Computed values

DFT (PBEsol) run on Mn3Fe3Co2Ni2 in P4mm (remark: doubtful) finished: formation energy = 0.01 eV/atom
DFT (r2SCAN) run on MgRh3In2 in Cmmm, #65, (010) facet, 13.4 Å thick film finished: work function = 4.40 eV
hybrid DFT (HSE06) run on Ba8Rh3Ag in R-3m, #166, neutral vacancy on the Ba sublattice (next to 3 Rh), 24-atom supercell finished: density of states within about 0.4 eV of the Fermi level = 0.585 states/eV per atom
DFT (PBEsol) run on ordered Mg0.125Zn0.875O in I-42m, #121, neutral Li at an interstitial site, 32-atom supercell, referenced to the pure elements finished: formation energy = -0.39 eV
HLE17 run on TiNbMo5 in Fmm2, #42, substitutional Cr on the Mo site (site 4 of 5), 10% Cr-doped finished: density of states within about 0.4 eV of the Fermi level = 0.947 states/eV per atom
DFT (PBEsol) run on EuFCl in P4/nmm, (100) surface, 6.0 Å film finished: ionization energy = 2.39 eV
hybrid DFT (HSE06) run on Zr4AuGa in P4/mcc, #124, (101) facet, 4.2 Å thick film finished: calculated band gap = 0.00 eV
DFT (PBEsol) run on Cr4ZnC2P in P-6m2, (11-20) surface, 4.3 Å film finished: work function = 4.52 eV